We ran r2SCAN meta-GGA on LiPdAu2O4 [C2/m, monoclinic] and found that its absorption cross section per particle volume (C_abs/V) for a small sphere immersed in water, 400 to 700 nm is 14 μm²/μm³ and its absorption cross section per particle volume (C_abs/V) for a small sphere immersed in water, 700 to 1350 nm is 11 μm²/μm³. When Y3Pt2Si3 [Cmcm] is calculated with r2SCAN meta-GGA, the absorption cross section per particle volume (C_abs/V) for a small sphere immersed in water, 400 to 700 nm is 15 μm²/μm³ and the absorption cross section per particle volume (C_abs/V) for a small sphere immersed in water, 700 to 1350 nm is 5.8 μm²/μm³. We ran r2SCAN meta-GGA on YHfAl [P4/nmm, tetragonal] and found that its absorption cross section per particle volume (C_abs/V) for a small sphere immersed in water, 400 to 700 nm is 24 μm²/μm³ and its absorption cross section per particle volume (C_abs/V) for a small sphere immersed in water, 700 to 1350 nm is 5.2 μm²/μm³. We ran r2SCAN meta-GGA on LaCu2GaSi [I4mm, tetragonal] and found that its absorption cross section per particle volume (C_abs/V) for a small sphere immersed in water, 400 to 700 nm is 18 μm²/μm³ and its absorption cross section per particle volume (C_abs/V) for a small sphere immersed in water, 700 to 1350 nm is 7.5 μm²/μm³. When Zr2NiPdCu2Al2 [P-4m2, tetragonal] is calculated with r2SCAN meta-GGA, the absorption cross section per particle volume (C_abs/V) for a small sphere immersed in water, 400 to 700 nm is 14 μm²/μm³ and the absorption cross section per particle volume (C_abs/V) for a small sphere immersed in water, 700 to 1350 nm is 5.8 μm²/μm³. We ran r2SCAN meta-GGA on Co7Ga [Fm-3m, cubic] and found that its absorption cross section per particle volume (C_abs/V) for a small sphere immersed in water, 400 to 700 nm is 16 μm²/μm³ and its absorption cross section per particle volume (C_abs/V) for a small sphere immersed in water, 700 to 1350 nm is 3.7 μm²/μm³. We ran r2SCAN meta-GGA on Sc2ZnC [P63/mmc] and found that its absorption cross section per particle volume (C_abs/V) for a small sphere immersed in water, 400 to 700 nm is 20 μm²/μm³ and its absorption cross section per particle volume (C_abs/V) for a small sphere immersed in water, 700 to 1350 nm is 8.8 μm²/μm³. When Sc2AuGe2 [P4/mbm, tetragonal] is calculated with r2SCAN meta-GGA, the absorption cross section per particle volume (C_abs/V) for a small sphere immersed in water, 400 to 700 nm is 14 μm²/μm³ and the absorption cross section per particle volume (C_abs/V) for a small sphere immersed in water, 700 to 1350 nm is 5.5 μm²/μm³. When La2PdPt3Sn4 [P-4m2, tetragonal] is calculated with r2SCAN meta-GGA, the absorption cross section per particle volume (C_abs/V) for a small sphere immersed in water, 400 to 700 nm is 22 μm²/μm³ and the absorption cross section per particle volume (C_abs/V) for a small sphere immersed in water, 700 to 1350 nm is 7.2 μm²/μm³. When Ce4NbO10 [R-3m, rhombohedral] is calculated with r2SCAN+U, the absorption cross section per particle volume (C_abs/V) for a small sphere immersed in water, 400 to 700 nm is 2.4 μm²/μm³ and the absorption cross section per particle volume (C_abs/V) for a small sphere immersed in water, 700 to 1350 nm is 0.42 μm²/μm³. When ordered Ta0.8Nb0.2W [P4/mmm, tetragonal] is calculated with r2SCAN meta-GGA, the absorption cross section per particle volume (C_abs/V) for a small sphere immersed in water, 400 to 700 nm is 14 μm²/μm³ and the absorption cross section per particle volume (C_abs/V) for a small sphere immersed in water, 700 to 1350 nm is 4.5 μm²/μm³. When Y2CuZn16 [R3m, rhombohedral] is calculated with r2SCAN meta-GGA, the absorption cross section per particle volume (C_abs/V) for a small sphere immersed in water, 400 to 700 nm is 10 μm²/μm³ and the absorption cross section per particle volume (C_abs/V) for a small sphere immersed in water, 700 to 1350 nm is 4.9 μm²/μm³. When Pd6GeSb [P4/mmm, tetragonal] is calculated with r2SCAN meta-GGA, the absorption cross section per particle volume (C_abs/V) for a small sphere immersed in water, 400 to 700 nm is 12 μm²/μm³ and the absorption cross section per particle volume (C_abs/V) for a small sphere immersed in water, 700 to 1350 nm is 2.6 μm²/μm³. When BiPtGaO6 [P-31c] is calculated with r2SCAN meta-GGA, the absorption cross section per particle volume (C_abs/V) for a small sphere immersed in water, 400 to 700 nm is 10 μm²/μm³ and the absorption cross section per particle volume (C_abs/V) for a small sphere immersed in water, 700 to 1350 nm is 8.8 μm²/μm³. When Ti4ZnPN2 [P-6m2, hexagonal] is calculated with r2SCAN meta-GGA, the absorption cross section per particle volume (C_abs/V) for a small sphere immersed in water, 400 to 700 nm is 14 μm²/μm³ and the absorption cross section per particle volume (C_abs/V) for a small sphere immersed in water, 700 to 1350 nm is 5.4 μm²/μm³. When Y4GaTeS2 [P2/m, monoclinic] is calculated with r2SCAN meta-GGA, the absorption cross section per particle volume (C_abs/V) for a small sphere immersed in water, 400 to 700 nm is 24 μm²/μm³ and the absorption cross section per particle volume (C_abs/V) for a small sphere immersed in water, 700 to 1350 nm is 9.7 μm²/μm³. We ran r2SCAN meta-GGA on ZrVIr [Imma, orthorhombic] and found that its absorption cross section per particle volume (C_abs/V) for a small sphere immersed in water, 400 to 700 nm is 10 μm²/μm³ and its absorption cross section per particle volume (C_abs/V) for a small sphere immersed in water, 700 to 1350 nm is 3.7 μm²/μm³. We ran r2SCAN+rVV10 on In2Hf3Se6 [C2/m, monoclinic] and found that its absorption cross section per particle volume (C_abs/V) for a small sphere immersed in water, 400 to 700 nm is 9.1 μm²/μm³ and its absorption cross section per particle volume (C_abs/V) for a small sphere immersed in water, 700 to 1350 nm is 9.6 μm²/μm³. When Sc6CuSe2 [P-62m, hexagonal] is calculated with r2SCAN meta-GGA, the absorption cross section per particle volume (C_abs/V) for a small sphere immersed in water, 400 to 700 nm is 21 μm²/μm³ and the absorption cross section per particle volume (C_abs/V) for a small sphere immersed in water, 700 to 1350 nm is 5.9 μm²/μm³. We ran r2SCAN meta-GGA on Mg2Rh3Sn [P-3m1, trigonal] and found that its absorption cross section per particle volume (C_abs/V) for a small sphere immersed in water, 400 to 700 nm is 20 μm²/μm³ and its absorption cross section per particle volume (C_abs/V) for a small sphere immersed in water, 700 to 1350 nm is 5.8 μm²/μm³. When PdIn [Pm-3m] is calculated with r2SCAN meta-GGA, the absorption cross section per particle volume (C_abs/V) for a small sphere immersed in water, 400 to 700 nm is 29 μm²/μm³ and the absorption cross section per particle volume (C_abs/V) for a small sphere immersed in water, 700 to 1350 nm is 3.7 μm²/μm³. When Hf6ZnAl [P4/mmm, tetragonal] is calculated with r2SCAN meta-GGA, the absorption cross section per particle volume (C_abs/V) for a small sphere immersed in water, 400 to 700 nm is 14 μm²/μm³ and the absorption cross section per particle volume (C_abs/V) for a small sphere immersed in water, 700 to 1350 nm is 3.9 μm²/μm³. We ran r2SCAN meta-GGA on RhPdPt [Pmmn, orthorhombic] and found that its absorption cross section per particle volume (C_abs/V) for a small sphere immersed in water, 400 to 700 nm is 9.1 μm²/μm³ and its absorption cross section per particle volume (C_abs/V) for a small sphere immersed in water, 700 to 1350 nm is 1.6 μm²/μm³. We ran r2SCAN meta-GGA on NiPtSi [Pnma] and found that its absorption cross section per particle volume (C_abs/V) for a small sphere immersed in water, 400 to 700 nm is 22 μm²/μm³ and its absorption cross section per particle volume (C_abs/V) for a small sphere immersed in water, 700 to 1350 nm is 4.7 μm²/μm³.